compound	symmetry	system	theory	remark	result
PdCu₄	P4₂/m	(122) surface	RPBE	-	Ead of H using RPBE -0.199 eV
Ti₃Ge₂	P4/mbm	-	r2SCAN	-	shear modulus μ 92 GPa; Young modulus 225 GPa
La2Pt3GaSi4	P-4m2	(100) surface	r2SCAN	on the LaPtGaSi2 side of (100), next to La	DFT-r2SCAN reaction barrier for H₂S dissociation from the adsorbed molecular precursor 0.12 eV; transition-state energy ETS for dissociative adsorption of H₂S (r²SCAN) -0.429 eV
Lu3NiRh2	P4/mmm	(103) surface	the study of adsorption in HSE06+D4 (starting from r²SCAN's structures)	-	oxygen adsorption energy E_ads at the HSE06-D4 level -2.17 eV; nitrogen adsorption energy E_ads at the HSE06-D4 level -1.93 eV; ΔE_N* − ΔE_O* at the HSE06-D4 level 0.24 eV
Nd₄Cu₂O₇	C2/m	(101) surface	r2SCAN	4f levels left out	valence band maximum below the vacuum level 4.61 eV
Pd₅B₂	C2/c	-	r2SCAN	-	crystal elongation from the Wulff construction 1.13; Wulff shape flatness 1; Wulff area ratio A_{hkl}/A_total for the dominant form 15.6 %; average surface energy of the equilibrium crystal shape 1.63 J m⁻²; ΔEf (5 nm particle) -0.105 eV atom⁻¹; sphericity of the Wulff shape 0.96
ZrCl	R-3m	-	r²SCAN+rVV10	-	compression modulus 43 GPa
Nb₅Mo	P4/mmm	-	r²SCAN+rVV10	-	magnetic moment per atom 0.00 μB/atom